cubic Pb2HfTiO6 in Fm-3m, #225 by LDA → calculated smallest direct gap 2.469 eV
triclinic lithium hydroselenide in P-1, #2, at the lattice parameters of InHSe by HSEsol → calculated band gap E_g 2.48 eV
tetragonal HfTi4N5 in I4/mmm, #139, +2.25% uniaxial deformation along [110] by BEEF-vdW → electronic density of states near the Fermi level (within about 0.2 eV) 0.447 states/eV per atom
alpha-tungsten(VI) chloride by rev-vdW-DF2 (remark: doubtful) → m_h* (harmonic average over directions) 1.288 mₑ
Cs2Rb2HgSb2 in R-3m, on the lattice of Cs2K2HgSb2 by PBEsol → modulus of rigidity (Hill average) 5.31 GPa, E_VRH 14.08 GPa, C11 21.07 GPa, C12 9.46 GPa, C13 7.61 GPa
3R-Ta2CS2 in R-3m, +3% biaxial strain in the (0001) plane by r2SCAN+D3(BJ) → cell volume per atom 16.4 Å3/atom
tetragonal Mo4Ir in I4/m, #87 by LDA → cell volume per atom 14.9 Å3/atom
tetragonal HfZrCoSi2 in I-4m2, #119 by PBEsol → electronic density of states near the Fermi level (within about 0.2 eV) 0.820 states/eV per atom, spin polarisation of the electronic states near the Fermi level 30.97 %, largest on-site spin moment 0.756 μ_B, magnetocrystalline anisotropy energy per unit volume (positive values favor an easy axis) 0.603 MJ/m³, orbital contribution to the magnetic moment of the most magnetic element 0.035 μ_B, modulus of rigidity (Hill average) 38.40 GPa
trigonal potassium germanium fluoride, +2.4% biaxial (0001) strain at constant perpendicular cell length by vdW-DF-cx → strain energy per atom 3.802 meV per atom, mean in-plane stress (negative in compression) 1.609 GPa
Mn4VFeTi2N2 in I4/mmm by PBEsol+DMFT → largest long-lived d-shell local moment in the paramagnetic state 0.783 μ_B, largest instantaneous d-shell moment m_inst 2.139 μ_B, quasiparticle mass enhancement 1.765
tetragonal Sc2CoAl in P4/mmm, #123 by PBEsol+SOC → calculated band gap E_g 0.00 eV
monoclinic CoPdNi4 in C2/m, #12 by PBEsol → cell volume per atom 11.2 Å3/atom
tetragonal FeCo2Ga in P4/mmm, #123 by LDA → incompressibility 228 GPa
triclinic Mg4Sn3GeAs8 in P1, #1 by r2SCAN → crystallographic density D_x 4.342 g cm⁻³, mean distance to the closest neighbouring atom 2.552 angstrom, unit cell dimension a 6.929 angstrom, b-axis length 7.279 angstrom, cell length c 8.534 angstrom, average distance from the As site to its 4 nearest neighbors 2.597 angstrom
monoclinic CSi5 in P2/c, #13 by WC (remark: doubtful: it includes the strain energy of another functional's geometry) → formation energy from the elements 0.14 eV atom⁻¹
monoclinic InScGe2O7 in C2/m, #12, C2-type order, 67% pairs of dissimilar atoms by PBEsol → energy measured from that of the C2 ordering with an unlike-pair fraction of 100% -2.192 meV per atom